Simulation summary

r²SCAN+rVV10 shifted to the HSE06 gap predicts that C24H18CuN8O2 [No. 2] has a calculated onset above band gap of 0.56 eV, an onset of direct absorption at 10 per μm of 3.54 eV, a direct absorption at 589 nm of 0.00 per μm and an efficiency of an ideal solar cell 0.5 μm thick by direct absorption of 4.0 %.

r2SCAN meta-GGA gives SrZnPH [No. 129] an electrons per atom (filled shells, Zn 3d) of 10, a band centre from the valence band top (filled shells, Zn 3d) of -7.19 eV, an electrons per atom (filled shells, P 3p) of 4.8, a band centre from the valence band top (filled shells, P 3p) of -2.40 eV, an electrons per atom (filled shells, H 1s) of 1.6 and a band centre from the valence band top (filled shells, H 1s) of -2.45 eV.

r2SCAN meta-GGA gives Nb5GeB2 [No. 140] a mean Bader basin volume (Nb) of 14.7 Å³, a mean Bader basin volume (Ge) of 19.0 Å³ and a mean Bader basin volume (B) of 11.3 Å³.

r²SCAN+U gives Sr2LaUO6 [No. 14] an electron mass (at 16° from c) of 1.8 m_e, an electron mass (along b) of 2.5 m_e and an electron mass (at 16° from the normal to the bc plane) of 2.8 m_e.